Calculated properties

GGA-PBE gives TaWSSe3 (Pm) (uniaxial [100] strain of +1.5%) a density of states within about 0.4 eV of the Fermi level of 0.323 states/eV per atom.
GGA-PBE gives Ta3VS10 (Pmm2) (3 GPa) a density of states within about 0.4 eV of the Fermi level of 0.444 states/eV per atom.
GGA-PBEsol predicts that VB2 (P6_3/mmc) has a density of states within about 0.4 eV of the Fermi level of 0.222 states/eV per atom.
DFT-LDA predicts that Mo3SnS8 (Imm2) ((010)-plane biaxial strain: +1.5%) has a density of states within about 0.4 eV of the Fermi level of 0.229 states/eV per atom.
GGA-PBE gives Ir5Sn7 (I4mm) (uniaxial [001] strain of +1.5%) (remark: doubtful) a density of states within about 0.4 eV of the Fermi level of 0.371 states/eV per atom.
GGA-PBEsol gives ordered Hf0.5Zr0.5SiSe4 (Pmm2) (7.5 GPa) a density of states within about 0.4 eV of the Fermi level of 0.287 states/eV per atom.
r²SCAN gives Ti2Nb3VN6 (Cm) ((001) in-plane biaxial strain of -3%, no out-of-plane cell relaxation) a density of states within about 0.4 eV of the Fermi level of 0.412 states/eV per atom.
GGA-PBEsol gives BiAsPI (P3m1) (at 1 GPa) a density of states within about 0.4 eV of the Fermi level of 0.365 states/eV per atom.
DFT-LDA predicts that AlB2As3 (P3m1) ((0001)-plane biaxial strain: +0.8%) has a density of states within about 0.4 eV of the Fermi level of 0.207 states/eV per atom, an energy relative to the unstrained cell of 1.988 meV/atom and a mean in-plane stress, positive in tension of 2.369 GPa.
DFT-LDA predicts that TaSn4S9Se (P3m1) has a density of states within about 0.4 eV of the Fermi level of 0.143 states/eV per atom.
RPBE gives Mo2CoNiP2 (P-62m) a density of states within about 0.4 eV of the Fermi level of 0.644 states/eV per atom.
r²SCAN gives PdNi (R-3m) a density of states within about 0.4 eV of the Fermi level of 0.718 states/eV per atom, a spin polarisation near the Fermi level of -55.53 % and a largest spin moment on one atom of 1.036 μB.